Computed values

hexagonal La2O3, silicon incorporated on the oxygen sublattice, on the 2d site surrounded by 4 La and 3 O atoms at 2.60 Å on average, grown where the defect forms most readily, chemical potentials offset from their elemental values by -0.56 eV for Si and -5.42 eV for O; r²SCAN with HSE06 band edges (remark: not checked against measurements); charge-state -2 formation energy (E_F at the VB maximum): 12.25 eV
orthorhombic Sb2Se3 (No. 62), silicon incorporated on the antimony sublattice, Wyckoff position 4c, coordinated by 5 Se at an average distance of 2.84 Å, most favourable growth conditions, Δμ_Si = -0.54 eV and Δμ_Sb = 0 eV relative to the elemental phases; r²SCAN+rVV10 with HSE06 band edges (remark: not checked against measurements); charge-state -1 formation energy (E_F at the VB maximum): 2.17 eV
β-Ga2O3 (No. 12), interstitial palladium atom, best-case growth conditions for incorporation, μ_Pd = 0 eV with the elemental standard state as zero; r²SCAN with HSE06 band edges (remark: a lower state may be missing; not checked against measurements); charge-state +2 formation energy (E_F at the VB maximum): -0.47 eV; charge-state +1 formation energy (E_F at the VB maximum): 1.60 eV; charge-state 0 formation energy (E_F at the VB maximum): 4.31 eV; ΔH_f (E_F = E_VBM + E_g/2): 3.70 eV
3C-SiC (No. 216), sodium incorporated on the carbon sublattice, optimal growth conditions for doping, Na at -0.14 eV and C at -0.59 eV on a chemical-potential scale where the pure elements are 0; r²SCAN with HSE06 band edges (remark: not converged with the cell's size; an unsure finite-size correction; not checked against measurements); charge-state +4 formation energy (E_F at the VB maximum): 4.27 eV; charge-state +3 formation energy (E_F at the VB maximum): 4.13 eV
HfZrO4 (Cmmm), S on O's site, on the 4j site with 2 Hf + 1 Zr neighbours at a mean 2.10 Å, in the growth that favours it most, with chemical potentials relative to the elements of -0.11 eV for S and -2.95 eV for O; r²SCAN with HSE06 band edges (remark: the host itself is unstable; the chemical potentials are unsure; an unsure finite-size correction; not checked against measurements); charge-state +5 formation energy (E_F at the VB maximum): -7.01 eV
quartz-type GeO2, interstitial zinc atom, best-case growth conditions for incorporation, μ_Zn = -1.01 eV with the elemental standard state as zero; r²SCAN with HSE06 band edges (remark: a lower state may be missing; not checked against measurements); charge-state +2 formation energy (E_F at the VB maximum): -5.45 eV; charge-state 0 formation energy (E_F at the VB maximum): 2.66 eV; ΔH_f (E_F = E_VBM + E_g/2): 0.03 eV
β-Si3N4, rhodium incorporated on the silicon sublattice, using elemental reference phases for the atomic chemical potentials; HSE06 hybrid DFT (remark: a hybrid suits this metal reservoir poorly; not checked against measurements); charge-state -4 formation energy (E_F at the VB maximum): 22.18 eV
ordered Ga0.125Al0.875N (No. 8), lanthanum incorporated on the gallium sublattice, alloy with ordered site occupancies, growth conditions best suited to forming the defect, μ_La − μ_La(elemental) = -2.21 eV, μ_Ga − μ_Ga(elemental) = -0.27 eV; r²SCAN with HSE06 band edges (remark: not converged with the cell's size; not checked against measurements); charge-state 0 formation energy (E_F at the VB maximum): 3.52 eV; charge-state -1 formation energy (E_F at the VB maximum): 9.30 eV; ΔH_f (E_F = E_VBM + E_g/2): 3.52 eV
YAG (Y3Al5O12) (Ia-3d), Si on O's site, in the growth that favours it most, with chemical potentials relative to the elements of -0.02 eV for Si and -5.45 eV for O; r²SCAN with HSE06 band edges (remark: an unsure finite-size correction; not checked against measurements); charge-state +6 formation energy (E_F at the VB maximum): -14.51 eV; charge-state +5 formation energy (E_F at the VB maximum): -11.53 eV; charge-state +4 formation energy (E_F at the VB maximum): -10.16 eV; charge-state +3 formation energy (E_F at the VB maximum): -6.30 eV; ΔH_f (E_F = E_VBM + E_g/2): 2.34 eV
Si2ON2 (Cmc21), interstitial Co, in the growth that favours it most, with chemical potentials relative to the elements of 0 eV for Co; r²SCAN with HSE06 band edges (remark: a lower state may be missing; an unsure finite-size correction; not checked against measurements); charge-state +2 formation energy (E_F at the VB maximum): -1.93 eV; charge-state -3 formation energy (E_F at the VB maximum): 20.39 eV; charge-state -4 formation energy (E_F at the VB maximum): 27.47 eV
wurtzite AlN (P63mc), C on Al's site, in the growth that favours it most, with chemical potentials relative to the elements of 0 eV for C and -2.23 eV for Al; r²SCAN with HSE06 band edges (remark: not checked against measurements); charge-state +1 formation energy (E_F at the VB maximum): 2.04 eV; charge-state 0 formation energy (E_F at the VB maximum): 5.91 eV; charge-state -1 formation energy (E_F at the VB maximum): 10.02 eV; ΔH_f (E_F = E_VBM + E_g/2): 4.84 eV
ferroelectric LiTaO3 (R3c), F on O's site, in the growth that favours it most, with chemical potentials relative to the elements of -4.59 eV for F and -4.2 eV for O; r²SCAN with HSE06 band edges + a polaron self-interaction correction (remark: not checked against measurements); charge-state 0 formation energy (E_F at the VB maximum): 1.10 eV
molybdenite (MoS2) (No. 194), bismuth incorporated on the molybdenum sublattice, optimal growth conditions for doping, Bi at -1.13 eV and Mo at -2.97 eV on a chemical-potential scale where the pure elements are 0; r²SCAN+rVV10 with HSE06 band edges (remark: not converged with the cell's size; not checked against measurements); charge-state +1 formation energy (E_F at the VB maximum): 4.95 eV
ZnInGaO4 (No. 160), hafnium incorporated on the zinc sublattice, optimal growth conditions for doping, Hf at -5.26 eV and Zn at -0.21 eV on a chemical-potential scale where the pure elements are 0; r²SCAN with HSE06 band edges + a hydrogenic model with r²SCAN's band mass (remark: not checked against measurements); charge-state +1 formation energy (E_F at the VB maximum): -1.78 eV; charge-state 0 formation energy (E_F at the VB maximum): 1.21 eV
2H-WS2 (No. 194), barium incorporated on the tungsten sublattice, optimal growth conditions for doping, Ba at -4.69 eV and W at -2.36 eV on a chemical-potential scale where the pure elements are 0; r²SCAN+rVV10 with HSE06 band edges (remark: not converged with the cell's size; not checked against measurements); charge-state +1 formation energy (E_F at the VB maximum): 7.95 eV; charge-state 0 formation energy (E_F at the VB maximum): 7.99 eV; charge-state -1 formation energy (E_F at the VB maximum): 8.44 eV; charge-state -2 formation energy (E_F at the VB maximum): 9.64 eV; ΔH_f (E_F = E_VBM + E_g/2): 7.65 eV
alpha-GeSe, lithium incorporated on the germanium sublattice, optimal growth conditions for doping, Li at -2.04 eV and Ge at 0 eV on a chemical-potential scale where the pure elements are 0; r²SCAN+rVV10 with HSE06 band edges (remark: not checked against measurements); charge-state -1 formation energy (E_F at the VB maximum): 0.96 eV; ΔH_f (E_F = E_VBM + E_g/2): 0.28 eV
ordered In0.125Al0.875N (No. 8), zirconium incorporated on the aluminum sublattice, ordered alloy, Wyckoff 4b, NN: 4 N, d_avg = 1.90 Å, Δμ(Zr) = -3.96 eV, Δμ(Al) = -3.06 eV vs. elements; r²SCAN with HSE06 band edges (remark: not checked against measurements); charge-state +1 formation energy (E_F at the VB maximum): -1.19 eV; charge-state -1 formation energy (E_F at the VB maximum): 8.01 eV; ΔH_f (E_F = E_VBM + E_g/2): 1.08 eV
YAl3N4 (No. 8), molybdenum incorporated on the yttrium sublattice, alloy with ordered site occupancies, growth conditions best suited to forming the defect, μ_Mo − μ_Mo(elemental) = 0 eV, μ_Y − μ_Y(elemental) = -2.6 eV; r²SCAN with HSE06 band edges (remark: the host itself is unstable; the chemical potentials are unsure; an unsure finite-size correction; not checked against measurements); charge-state +3 formation energy (E_F at the VB maximum): -5.54 eV
zinc-blende InAs (No. 216), cobalt incorporated on the indium sublattice, optimal growth conditions for doping, Co at 0 eV and In at -0.25 eV on a chemical-potential scale where the pure elements are 0; r²SCAN+rVV10 with HSE06 band edges (remark: not checked against measurements); charge-state 0 formation energy (E_F at the VB maximum): 1.60 eV; charge-state -1 formation energy (E_F at the VB maximum): 1.73 eV; charge-state -2 formation energy (E_F at the VB maximum): 3.03 eV; ΔH_f (E_F = E_VBM + E_g/2): 1.52 eV
ordered Ge0.25Si0.75 (No. 115), interstitial copper atom, ordered alloy, under the most favorable growth conditions for the defect, Δμ_Cu = -0.1 eV relative to the elemental phase; r²SCAN with HSE06 band edges (remark: a lower state may be missing; not checked against measurements); charge-state +1 formation energy (E_F at the VB maximum): 1.14 eV; charge-state 0 formation energy (E_F at the VB maximum): 1.91 eV; ΔH_f (E_F = E_VBM + E_g/2): 1.60 eV
CuAu-ordered GaAlAs2 (P-4m2), Ge on Ga's site, an ordered alloy, with the pure elements as reservoirs; HSE06 hybrid DFT (remark: not converged with the cell's size; not checked against measurements); charge-state 0 formation energy (E_F at the VB maximum): 1.89 eV
tetragonal SnO, interstitial magnesium atom, best-case growth conditions for incorporation, μ_Mg = -3.13 eV with the elemental standard state as zero; r²SCAN+rVV10 with HSE06 band edges (remark: an unsure finite-size correction; a lower state may be missing; not checked against measurements); charge-state +2 formation energy (E_F at the VB maximum): 3.71 eV; charge-state +1 formation energy (E_F at the VB maximum): 3.85 eV; ΔH_f (E_F = E_VBM + E_g/2): 3.99 eV
normal spinel MgAl2O4, copper incorporated on the magnesium sublattice, optimal growth conditions for doping, Cu at -0.19 eV and Mg at -4.87 eV on a chemical-potential scale where the pure elements are 0; r²SCAN with HSE06 band edges (remark: not checked against measurements); charge-state +2 formation energy (E_F at the VB maximum): -1.76 eV; charge-state +1 formation energy (E_F at the VB maximum): -1.16 eV; charge-state 0 formation energy (E_F at the VB maximum): 0.50 eV; charge-state -1 formation energy (E_F at the VB maximum): 4.55 eV; ΔH_f (E_F = E_VBM + E_g/2): 0.50 eV
cubic SrTiO3 (No. 221), chromium incorporated on the titanium sublattice, optimal growth conditions for doping, Cr at -3.37 eV and Ti at -7.14 eV on a chemical-potential scale where the pure elements are 0; r²SCAN with HSE06 band edges (remark: not checked against measurements); charge-state +2 formation energy (E_F at the VB maximum): -2.22 eV; charge-state +1 formation energy (E_F at the VB maximum): -1.22 eV; charge-state 0 formation energy (E_F at the VB maximum): 0.07 eV; charge-state -1 formation energy (E_F at the VB maximum): 1.70 eV